formula & case & theory & remark & ⁶⁷Zn NQCC (C_Q) [MHz] & η (EFG) \\
\hline
amorphous InGaZnO4 (cooled at 3 K/ps) & Zn atom (neighbours O at 1.87, 1.89, 2.13 and 2.18 Å; nearest metal Zn at 2.85 Å; 2.38 Å from the defect) at an O vacancy (charge +2; the missing O was bonded to 1 In, 2 Ga and 1 Zn; nearest metals In at 2.2 Å, Zn at 2.4 Å, Ga at 2.5 Å, Ga at 2.8 Å and In at 3.1 Å) & LAK on r2SCAN geometries & such values missed their lab check; a learned potential made the glass; the sign means little, as η is near 1 & -40.6 & 0.91 \\